DFT results

## amorphous InGaZnO4, Ga atom (neighbours O at 1.89, 1.90, 1.95, 2.02 and 2.03 Å; nearest metal Zn at 2.86 Å; 3.19 Å from the defect) at interstitial H (charge +1; as a hydroxyl; nearest metals Ga at 2.6 Å, In at 2.6 Å, Zn at 2.6 Å, Zn at 2.9 Å and Ga at 3.2 Å)
LAK on r²SCAN geometries results
remark: such values missed their lab check; a learned potential made the glass; includes a lasting rearrangement of the glass
⁷¹Ga QCC (C_Q): -14.9 MHz
quadrupole asymmetry parameter η: 0.43